With rev-vdW-DF2, we obtain for HI adsorbed at Ir(111) with 2.5 nm⁻² of pre-adsorbed Me-amd (1.61 nm² cell, Me-amd: N,N'-dimethylacetamidinate) (remark: this method missed its lab check on clean surfaces) an adsorption energy (negative if bound) of -0.63 eV.